Calculated properties

* Pa2AlC2 (space group I4/mmm): anisotropic Eliashberg theory in r2SCAN superconducting temperature by anisotropic Eliashberg theory in r2SCAN 0.0 K